compound & space group & system & theory & remark & result \\
\hline
gallium mononitride (GaN) & - & point defect Al_{i}, +1 charge state, 1 × 10²⁰ defects per cm³, at 300 K within the relaxation time approximation, excluding scattering by free carriers & HSE06 (partly with r²SCAN force constants) + T-matrix and Boltzmann transport & the same calculation in r2SCAN missed its lab check on dopants that give free carriers; the defect's scattering is probably a little low; rough, as an atom is too loosely held to be harmonic & phonon frequency at 50% cumulative lattice thermal conductivity 2.5 THz; phonon MFP Λ at κ_cum/κL = 50% 350 nm \\
a single Bi adatom on diamond(111), with one H on each top C atom & - & - & transition-state theory on HSE06//r²SCAN+rVV10 & the same calculation in r2SCAN+rVV10 missed its lab check on barriers; a barrier under about 0.01 eV isn't resolved; the prefactor is assumed, and may be tenfold off; only a scale, as the barrier is under 3 kT & k_hop per path along the easiest direction (T = 25 °C) 6.2e+12 s⁻¹; k_hop per path along the easiest direction (T = 100 °C) 7.8e+12 s⁻¹; k_hop per path along the easiest direction (T = 250 °C) 1.1e+13 s⁻¹; k_hop per path along the easiest direction (T = 400 °C) 1.4e+13 s⁻¹ \\
F on N's site with added H near the interface of Si3N4 on the polar faces of GaN & - & 6.1 Å deep in GaN, interface 1, Ga-face (0001) GaN/Si3N4 & HISS & one site in one model; shallow levels aren't counted & charge state with minimum formation energy at the GaN VBM 3 e; charge state with the lowest formation energy for EF at the CBM of GaN 1 e \\
zinc-blende GaP & F-43m & Sb on Ga's site, net spin 0 μB at charge +2 and 1 μB at charge +1 & r²SCAN & from an extrapolated curve; such barriers missed their lab check, and real ones can be far lower & classical electron capture barrier at charge +2 from the configuration coordinate diagram 1.31 eV \\
Si(100)-2×1 surface saturated with H–Si–Si–OH dimers, all oriented the same way within a row & - & C atom (in a molecule with no bond to the surface; bonded to H and 2 C; one of 5 alike) of intact adsorbed benzaldehyde, coverage = 0.85/nm2 & r²SCAN on r²SCAN+rVV10 geometries & the surface is metastable, as it has a lower form; at best metastable, as a reacted form is lower & Q_Bader of C (ground state) 0.08 e; spread of the C 1s initial-state shifts across like atoms (highest minus lowest) 0.27 eV \\
single adatom of Ta at a step of type A (square microfacet) on Re(0001) & - & - & transition-state theory on PBEsol with r²SCAN+rVV10's prefactor & the same calculation in r2SCAN+rVV10 missed its lab check on barriers & per-path rate constant for interlayer hopping down the step at 25 °C 2.2e-07 s⁻¹; per-path rate constant for interlayer hopping down the step at 100 °C 0.0014 s⁻¹; per-path rate constant for interlayer hopping down the step at 250 °C 32 s⁻¹; per-path rate constant for interlayer hopping down the step at 400 °C 8400 s⁻¹ \\
Si-Cl bond breaking on halogen-etched silicon with H2O as the attacking species (Si(SiH3)3-Cl cluster, aq.) & - & 1 extra explicit H2O, pure water with no added etchant, direct, adduct-free & ωB97M-V/SMD//B3LYP-D4 & this method missed its lab check; no saddle was found, so a constrained structure stands in for it & transition-state electronic energy relative to separated reactants, Si-O bond making, Si-Cl scission and H transfer 40.2 kJ mol⁻¹ \\
polar o-Hf0.5Zr0.5O2 with 6.25% of the cations replaced by Mg and 3.12% of the O sites left vacant as compensation & - & (111) film, biaxial strain ε = -2%, one quasi-random cation arrangement in a Hf15Zr15Mg2O62 cell & GGA-PBEsol & not checked against measurements & unit-cell edge length a 5.182 Å; unit-cell edge b 5.016 Å; c lattice parameter 5.033 Å \\
6-atom Mg nucleus on an Al(111) substrate & - & most stable configuration found, no reaction with the surface & GGA-PBEsol & the same calculation in r2SCAN+rVV10 missed its lab check & energy gain per atom on clustering of isolated adatoms (positive if clustering is favorable) 0.33 eV; E_detach (one atom to an isolated adatom) 0.42 eV; E/atom above the bulk metal 0.19 eV; cohesive energy per atom of the adsorbed cluster, including its bonding to the surface, vs. free atoms (positive = bound) 1.53 eV; energy to split into supported clusters of 4 and 2 atoms 0.57 eV; energy to split into supported clusters of 3 and 3 atoms 0.60 eV \\
hydroxyl-covered α-Al2O3(1-102) bearing 4.1 bridging and 4.1 terminal OH per nm² & - & Cl atom (bonded to Hf; accepting an H bond from O; one of 2 alike) of intact adsorbed HfCl4, coverage = 0.82/nm2 & r²SCAN+rVV10 & a bond of the surface opens & internuclear distance of the chlorine-hafnium bond 2.41 Å; hydrogen-bond distance to the H of the donor O–H group 2.56 Å; height h above the top non-H atom of the adsorbate-free slab 2.3 Å \\
gallium monoarsenide (GaAs) & - & O_{As}-S_{As} complex, charge +1, spin 1/2, about Cs symmetry, nucleus: O with 3 Ga at 2.01 Å, part of the defect, 3.01 Å from the atom with the most spin & HSE & this charge is never the stable one & ¹⁷O HFC principal value Aii (lowest in magnitude) -77.7 MHz; intermediate-magnitude principal value of the ¹⁷O hyperfine tensor -77.9 MHz; oxygen-17 hyperfine interaction tensor eigenvalue farthest from zero -98.5 MHz; A_iso^core(¹⁷O) 4.25 MHz \\
splitting of Ni(CO)4* into Ni(CO)3* + CO* on the mixed aluminum/nickel-terminated NiAl(110) surface & - & - & harmonic transition-state theory on r²SCAN+rVV10//rev-vdW-DF2 & the same calculation in rev-vdW-DF2 missed its lab check on barriers; no saddle was found on the path & log10 of the reverse reaction rate per site in s⁻¹ at unit coverages and 300 °C 9.5; base-10 logarithm of the reactive sticking coefficient at 300 °C 0.0 \\
polar orthorhombic (Pca21) ZrO2 with Be on 3.12% of the cation sites and compensating vacancies on 1.56% of the O sites & - & clamped to the polar phase's (111) plane at +2% biaxial strain, in its own lowest orientation, one quasi-random Zr31BeO63 cell & HSE06 on r²SCAN+rVV10 geometries & not checked against measurements & energy relative to the polar o-phase (Pca2_1) film -0.2 meV per formula unit \\
elementary step Mo(CH3NCH2)* → Mo* + CH3NCH2* on the Si-terminated Mo5Si3(110) slab & - & - & harmonic transition-state theory on RPBE//rev-vdW-DF2 & - & log10 k_fwd (s⁻¹) at 200 °C -2.9; log10 k_fwd (s⁻¹) at 300 °C -0.1; log10 k_fwd (s⁻¹) at 400 °C 1.9; log10 of the reverse reaction rate per site in s⁻¹ at unit coverages and 300 °C 0.7 \\
CHCHCH(ads) → C2H2(ads) + CH(ads) on Co(0001) & - & - & rev-vdW-DF2 & the saddle has no imaginary mode on a rigid slab; DFT didn't follow the whole path & d(C–C) at the saddle point for the bond being cleaved 1.97 Å; Bader charge on the adsorbate in the transition state (net) -1.06 e; ZPE difference between transition state and initial state -0.06 eV \\
HfO2 & Pca21 & interstitial O next to interstitial O, charge +1, spin 1/2, about C1 symmetry, nucleus: O with 1 O at 1.43 Å and 3 Hf at 2.08 to 2.73 Å, part of the defect, 3.19 Å from the atom with the most spin & HSE & this charge is never the stable one; the electron may be partly the host's own & atomic p spin population ρp (PAW sphere) 0.025 electrons \\
reaction Ni(Me-amd)2(g) + 8 H2O(g) → Ni(s) + 4 CO2(g) + 4 HCN(g) + 15 H2(g) & - & Me-amd: N,N'-dimethylacetamidinate & ωB97M-V with measured sublimation enthalpies & this method missed its lab check & ΔH(298 K) of reaction 8.23 eV \\
4H-carborundum & - & Ge_{Si}-H_{i} complex, cubic-like Si lattice site (k), N↑ − N↓ = 0 at charge +1 and 1 at charge 0 (moments in μB), local-minimum but not lowest-energy structure at charge +1 & HSE & one charge is never the lowest (negative U); such values missed their lab check & relaxation energy in charge state +1, from the equilibrium geometry of charge state 0 2.61 eV \\
the reaction cyclo[CH2CH2CH2CH2CH]* → cyclo[CH2CH2CH2CHCH]* + H* on Mo/N-terminated β-Mo2N(001) & - & - & rev-vdW-DF2 & - & r(C···H) of the scissile bond in the transition structure 1.57 Å; ν‡ (magnitude of the imaginary frequency, fixed slab) 910 cm^-1; Bader charge on the adsorbate in the transition state (net) -0.58 e; ZPE difference between transition state and initial state -0.12 eV \\
non-crystalline In-Ga oxide of metal composition In:Ga = 1:5 & - & O atom (bonded to 2 In and 1 Ga; 2.51 Å from the defect) at interstitial H (charge +1; as a hydroxyl; nearest metals Ga at 2.3 Å, Ga at 2.5 Å, Ga at 2.6 Å, Ga at 2.7 Å and Ga at 2.9 Å) & HSE06 on r²SCAN geometries & such values missed their lab check; a learned potential made the glass & nuclear quadrupole coupling constant C_Q of ¹⁷O 5.35 MHz \\
baddeleyite (zirconium(IV) oxide) & - & N_{O}-Sr_{Zr} complex, minimum-energy configuration at every charge state & r²SCAN & not checked against measurements & relaxation volume of the defect with charge +3, electron chemical potential at the VBM 13.7 Å3; relaxation volume in charge state +3 with the Fermi level at the conduction band minimum 14.1 Å3; slope of defect formation energy vs. (001) biaxial tensile strain, charge state +3, Fermi level at VBM -203 meV/%; formation energy strain slope, uniaxial tension ∥ [100], q = +3, EF − E_VBM = 0 -41 meV/% \\
clean (110) surface of tungsten & - & one impact of a neutral 50 eV Ar atom, 30° off-normal incidence, aimed along a line 1.73 Å from one top-layer W atom and 0.96 Å from another, substrate temperature 0 K, at the instant of maximum force on the projectile & r²SCAN molecular dynamics & one trajectory, not a mean & force acting on the projectile 85.5 eV/Å; distance between the projectile and the nearest W atom 1.44 Å; depth of the projectile relative to the highest host atom (positive below, negative above) -0.73 Å; projectile KE 12.52 eV \\
silanol-terminated SiO2 (α-cristobalite, (101) face) with 4.9 single ≡Si–OH sites per nm² & - & C atom (in a molecule with no bond to the surface; bonded to 2 H, N and C; one of 4 alike) of intact adsorbed Zr(NEtMe)4, coverage = 0.61/nm2 & r²SCAN ΔSCF on r²SCAN+rVV10 geometries & its lab check passed, but had no case like this; at best metastable, as a reacted form is lower & C 1s BE (vs. E_vac of the adsorbate-free surface, one-point calibration to experiment) 290.95 eV \\
As vacancy in the interfacial region between Al2O3 and the Ga-terminated GaAs(001) substrate & - & distance into GaAs from interface 1 of 7.6 Å, interface 1 being the upper (001) face of GaAs with cation termination, against Al2O3, neighbours 4 Ga & HSE & one site in one model; the defect moves or rebonds away from this site; not converged with the cell's size; this method missed its lab check; includes rebonding & mass-weighted structural difference between the equilibrium geometries in charge states -1 and -3 22.0 amu^½ Å \\